- (101) tetragonal Ta4CoSi surface in P4/mcc, tetragonal, film 3.9 angstroms in thickness: SevenNet-l3i5 (machine-learned potential) E_surf 2.17 J m⁻²
- NaLaTiO4 in P4/nmm, (100) surface, 5.6 Å film: MACE-MPA-0 (machine-learned potential) E_surf 0.92 J m⁻²
- (100) orthorhombic TaPd2 surface in Immm, orthorhombic, film 4.3 angstroms in thickness: HSE06 (remark: doubtful: it includes the strain energy of another functional's geometry) E_surf 2.29 J m⁻²
- (11-20) hexagonal IrB surface in P-6m2, hexagonal, film 7.5 angstroms in thickness: HSE06 (remark: doubtful: it includes the strain energy of another functional's geometry) E_surf 2.38 J m⁻²
- ZrTaSi in P4/nmm, (100) surface, 5.7 Å film: HISS (remark: doubtful: it includes the strain energy of another functional's geometry) E_surf 2.77 J m⁻²
- (110) cubic TiCoNiZn surface in F-43m, cubic, film 6.1 angstroms in thickness: r2SCAN+rVV10 E_surf 2.41 J m⁻²
- LaNi2Ga in R-3m, (10-10) surface, 12.0 Å film: r2SCAN E_surf 1.58 J m⁻²
- (100) tetragonal Y5PdTe4 surface in I4/m, tetragonal, film 9.5 angstroms in thickness: PET-MAD-S 1.6 (machine-learned potential) E_surf 0.85 J m⁻²
- (001) rock-salt YSe surface in Fm-3m, cubic, film 5.7 angstroms in thickness: PET-OMAD-S (machine-learned potential) E_surf 0.48 J m⁻²
- (11-20) rhombohedral Sc2Au4ZnGa surface in R-3m, rhombohedral, film 11.5 angstroms in thickness: PBEsol E_surf 1.14 J m⁻²
- (100) orthorhombic PbTe2 surface in Pnnm, orthorhombic, film 9.2 angstroms in thickness: BEEF-vdW (remark: doubtful: it includes the strain energy of another functional's geometry) E_surf 0.33 J m⁻²
- (101) tetragonal Ba5CaMg4 surface in P4/mmm, tetragonal, film 12.7 angstroms in thickness: MACE-MPA-0 (machine-learned potential) E_surf 0.40 J m⁻²